First-principles data

[PBEsol] ThCr2Si2-type LaCo2P2 in I4/mmm, neutral P vacancy, 25-atom cell, from the pure elements: formation energy = 3.4 eV
[LAK] C15 SrIr2, neutral N interstitial, supercell size: 24 atoms, chemical potential limit: Sr-rich (remark: doubtful: it includes the strain energy of another functional's geometry): formation energy = 0.4 eV
[r2SCAN] ordered Si0.5Sn0.5 in P3m1, neutral Si on the Sn site (next to 4 Sn), supercell size: 24 atoms, chemical potential limit: Si-rich (remark: doubtful: it includes the strain energy of another functional's geometry): formation energy = 0.2 eV
[MACE-MPA-0 (machine-learned potential)] ordered Sn0.25Ge0.125Si0.625 in Cmm2, neutral Sn-site vacancy, supercell size: 32 atoms, reference: pure elements: formation energy = 1.6 eV
[PBEsol] NaBiSe2 in R3m, neutral Se self-interstitial, supercell size: 32 atoms, reference: pure elements: formation energy = 1.8 eV
[PBE+D2] ordered Mg0.5Zn0.5O in P-4m2, neutral Zn-site vacancy, supercell size: 32 atoms, reference: pure elements (remark: doubtful: it includes the strain energy of another functional's geometry): formation energy = 6.2 eV
[AM05] rutile chromium dioxide in P4_2/mnm, neutral H interstitial, supercell size: 24 atoms, chemical potential limit: Cr-rich (remark: doubtful: it includes the strain energy of another functional's geometry): formation energy = -0.8 eV
[PET-OMat-S+D3(BJ) (machine-learned potential)] cassiterite (tin dioxide), neutral O-site vacancy, supercell size: 24 atoms, chemical potential limit: Sn-rich: formation energy = 1.6 eV
[r2SCAN+rVV10] ordered Si0.5Ge0.25Sn0.25 in Pmm2, neutral Sn self-interstitial, supercell size: 32 atoms, reference: pure elements (remark: doubtful: it includes the strain energy of another functional's geometry): formation energy = 4.0 eV
[PBEsol] ordered Ge0.5Si0.5O2 in C222_1, neutral O-site vacancy (site 2 of 2), supercell size: 24 atoms, reference: pure elements (remark: doubtful: it includes the strain energy of another functional's geometry): formation energy = 3.9 eV
[PBEsol] HfTi2N3 in P-3m1, neutral N-site vacancy (next to 6 Ti), supercell size: 24 atoms, reference: pure elements: formation energy = 3.1 eV
[PBE+D3(BJ)] W2S3Se in Pmn21, neutral W vacancy (next to 3 S and 3 Se), 24-atom cell, from the pure elements: formation energy = 5.2 eV
[rSCAN] BaPd2As2 in P2/m, neutral Ba-site vacancy, supercell size: 30 atoms, reference: pure elements (remark: doubtful: it includes the strain energy of another functional's geometry): formation energy = 3.9 eV
[PBE] YSc3InN5 in Cm, neutral Sc-site vacancy (site 3 of 3), supercell size: 30 atoms, reference: pure elements (remark: doubtful: it includes the strain energy of another functional's geometry): formation energy = 9.0 eV
[PET-OMat-S (machine-learned potential)] rock-salt AgCl in Fm-3m, neutral Cl interstitial, 32-atom cell, Ag-rich: formation energy = 1.4 eV
[r2SCAN] Zr3TiO8 in I-42m, neutral Ti-on-Zr antisite (4-fold site), 24-atom cell, from the pure elements (remark: doubtful: it includes the strain energy of another functional's geometry): formation energy = 1.5 eV
[PBEsol] TaWCN in Pmm2, neutral N on the C site, supercell size: 32 atoms, reference: pure elements: formation energy = -1.1 eV
[PBE] beta-BaZn2As2, neutral Zn-site vacancy, supercell size: 25 atoms, reference: pure elements (remark: doubtful: it includes the strain energy of another functional's geometry): formation energy = 1.3 eV
[AM05] MgO (magnesium oxide) in Fm-3m, neutral F interstitial, supercell size: 54 atoms, chemical potential limit: Mg-rich (remark: doubtful: it includes the strain energy of another functional's geometry): formation energy = 2.8 eV
[PBEsol] TaN in P-6m2, neutral N vacancy, under -2.4% of biaxial strain in the (0001) plane, 36-atom cell, N-rich: formation energy = 5.0 eV
[PBE] ordered WGe0.75Si1.25 in Cm, neutral H interstitial, supercell size: 36 atoms, reference: pure elements (remark: doubtful: it includes the strain energy of another functional's geometry): formation energy = 1.4 eV
[PBEsol] Pt7PdGeSi7 in Pm, neutral Pt vacancy (site 1 of 7), 32-atom cell, from the pure elements: formation energy = 2.1 eV
[MACE-MPA-0 (machine-learned potential)] ordered Cd0.5Hg0.5Te in P3m1, neutral Cd-site vacancy, supercell size: 36 atoms, reference: pure elements: formation energy = 1.4 eV
[SevenNet-l3i5 (machine-learned potential)] Li4AgF5 in C2/m, neutral Li self-interstitial, supercell size: 30 atoms, reference: pure elements: formation energy = -0.8 eV